Computed values

bixbyite yttrium oxide, H_i-Hf_Y, charge -1, spin 1/2, on the Y site with 6 O at a mean 2.28 Å, about C1 symmetry, nucleus: Y with 6 O at 2.23 to 2.45 Å, with the most spin; HSE06 (remark: hardly checked against measurements for such a metal; the orbital term is left out, and may be large; the isotropic part lacks core polarization); ⁸⁹Y Fermi contact coupling a_iso -35.1 MHz; anisotropic ⁸⁹Y hyperfine parameter b (A∥ = a + 2b) -3.72 MHz
HfSiO4 [I41/amd], Y on Hf's site next to a vacancy of O, charge 0, spin 1/2, about Cs symmetry, nucleus: Y with 7 O at 2.17 to 2.36 Å, part of the defect, 3.66 Å from the atom with the most spin; DD-PBE0 on HSE06 geometries (remark: this charge is never the stable one; the isotropic part lacks core polarization); ⁸⁹Y Fermi contact coupling a_iso -10.9 MHz; anisotropic ⁸⁹Y hyperfine parameter b (A∥ = a + 2b) -2.44 MHz
ordered Hf0.5Zr0.5O2 [Pc], Y_Hf-W_Hf, polar orthorhombic phase, Hf and Zr in alternate (001) planes, charge -1, spin 1, about C1 symmetry, nucleus: Y with 7 O at 2.16 to 2.35 Å, part of the defect, 3.51 Å from the atom with the most spin; PBEsol on HSE06 geometries (remark: hardly checked against measurements for such a metal; the isotropic part lacks core polarization); ⁸⁹Y Fermi contact coupling a_iso -2.13 MHz; anisotropic ⁸⁹Y hyperfine parameter b (A∥ = a + 2b) -0.18 MHz
baddeleyite-type hafnium oxide, Y_Hf-Sn_Hf, charge +1, spin 1, about C1 symmetry, nucleus: Y with 7 O at 2.20 to 2.38 Å, part of the defect, 2.25 Å from the atom with the most spin; r2SCAN on HSE06 geometries (remark: the isotropic part lacks core polarization); ⁸⁹Y Fermi contact coupling a_iso -3.31 MHz; anisotropic ⁸⁹Y hyperfine parameter b (A∥ = a + 2b) -1.54 MHz
ZrSiO4 [I41/amd], Al on Si's site next to Y on Zr's site, charge -1, spin 1/2, about Cs symmetry, nucleus: Y with 8 O at 2.18 to 2.41 Å, part of the defect, 2.3 Å from the atom with the most spin; DD-PBE0 on HSE06 geometries (remark: the isotropic part lacks core polarization); ⁸⁹Y Fermi contact coupling a_iso 4.52 MHz; anisotropic ⁸⁹Y hyperfine parameter b (A∥ = a + 2b) 0.23 MHz
wurtzite aluminum nitride, Vac_N-Y_Al, charge +2, spin 1/2, about Cs symmetry, nucleus: Y with 4 N at 2.14 to 2.83 Å, part of the defect, 3.16 Å from the atom with the most spin; PBEsol on HSE06 geometries (remark: the isotropic part lacks core polarization); ⁸⁹Y Fermi contact coupling a_iso -84.3 MHz; anisotropic ⁸⁹Y hyperfine parameter b (A∥ = a + 2b) -12.2 MHz
hexagonal La2O3 [P-3m1], Al on La's site next to Y on La's site, charge +1, spin 1/2, about C1 symmetry, nucleus: Y with 7 O at 2.25 to 2.61 Å, part of the defect, 2.47 Å from the atom with the most spin; PBEsol on HSE06 geometries (remark: a lower, rearranged state exists; the isotropic part lacks core polarization); ⁸⁹Y Fermi contact coupling a_iso 5.45 MHz; anisotropic ⁸⁹Y hyperfine parameter b (A∥ = a + 2b) 0.15 MHz
alpha-alumina [R-3c], H_i-Y_Al, charge 0, spin 1/2, about C1 symmetry, nucleus: Y with 6 O at 2.06 to 2.29 Å, part of the defect, 2.78 Å from the atom with the most spin; r2SCAN on HSE06 geometries (remark: this charge is never the stable one; the isotropic part lacks core polarization); ⁸⁹Y Fermi contact coupling a_iso 2.31 MHz; anisotropic ⁸⁹Y hyperfine parameter b (A∥ = a + 2b) 0.09 MHz